Computed values

Within DFT-r2SCAN, an O atom (bonded to 1 In, 1 Ga and 2 Zn at 1.88 to 2.45 Å) in amorphous InGaZnO4 (cooled at 270 K/ps) (defect-free, quenched sample 1) (remark: such values missed their lab check; a learned potential made the glass) is found to have a quadrupole coupling C_Q of ¹⁷O of 5.58 MHz and a field-gradient asymmetry η of 0.20. The band of the C-H stretch of CH3 bonded to N (the higher in wavenumber of 2 such; 2 modes per cell) at the reacting site after the step N-H* + SiMe2(NMe2)2 → N-SiMe2(NMe2)* + HNMe2 on β-Si3N4(0001) with NH2 and NH coverages of 6.0 and 6.0 nm⁻² (computational cell 1.5 nm² in area) was studied in rev-vdW-DF2 (remark: the product may have lower forms), where its mean length of the stretching bonds equals 1.108 Å. Within RPBE ΔSCF on r2SCAN+rVV10 geometries, an F atom (bonded to Mo; F-Mo 1.86 Å) of intact adsorbed MoF6 on bare Ir(111) surface (coverage = 0.98/nm2) (remark: not checked against measurements; partly dissociated, with a bond stretched by over 18%; a charge-transfer final state, so the main line may lie higher) is found to have a core-level F 1s binding-energy shift (relative to F bonded to Mo in gaseous MoF6, after adding the adsorbate-free surface's work function) of -4.66 eV. Within PBE0-D3(BJ) on r2SCAN+rVV10 geometries, the reaction Si-C + H2O → Si-OH + H-C of one molecule with one Si-C bond in hydrogenated amorphous SiCN with 21 atomic percent hydrogen (simulated as Si46N32C26H28) (lowest located in a site search for this bond type) (remark: barely checked against measurements; the glass is a bond-switching model; this glass's gap and easiest reactions may be those of defects; probably about 0.2 eV too low, to judge by coupled cluster on molecules) is found to have a transition-state energy (relative to the free gas and the empty glass) of 0.06 eV. an O vacancy with added F near the interface of La-doped HfO2/SiO2 on Si(001) (0.2 Å into the amorphous HfO2 from interface 2, the first interface of SiO2 with HfO2) was studied in HISS (remark: one site in one model; not checked against measurements), where its binding energy (positive if bound) relative to a free F atom (charge +1 before and after) equals 6.39 eV. A Zn atom (neighbours O at 1.92, 1.97, 2.10 and 2.38 Å; H at 1.78 Å; nearest metal Zn at 2.72 Å; 1.78 Å from the defect) at interstitial H (charge 0; as H on metal; nearest metals Zn at 1.8 Å, Ga at 2.6 Å, Zn at 2.8 Å, In at 2.8 Å and In at 3.1 Å) in amorphous multicomponent oxide with In, Ga and Zn cations in a mole ratio of 4:2:3 was studied in DFT-r2SCAN (remark: a learned potential made the glass; the structure isn't a minimum in HSE06; the isotropic part lacks core polarization; this form is never the stable one in HSE06), where its isotropic ⁶⁷Zn hyperfine coupling equals 14.1 MHz, its principal ⁶⁷Zn hyperfine value (smallest in size) equals 1.5 MHz, its principal ⁶⁷Zn hyperfine value (middle in size) equals 11.3 MHz and its principal ⁶⁷Zn hyperfine value (largest in size) equals 29.5 MHz. the gas-phase reaction Ir(EtCp)(C2H4)2 → Ir(EtCp)(C2H4) + C2H4 was studied in CCSD(T)//PBE0-D3(BJ) (remark: not checked against measurements), where its bond dissociation enthalpy at 298 K equals 199.6 kJ/mol. N at the Σ5 (210)[001] symmetric tilt grain boundary in fcc Cu (one solute atom per 0.86 nm²) was studied in DFT-PBEsol (remark: only its sign in r2SCAN was checked against measurements), where its Rice-Wang change in the work of separation per solute atom (negative if embrittling) (solute left where the cleavage finds it) equals -0.45 eV.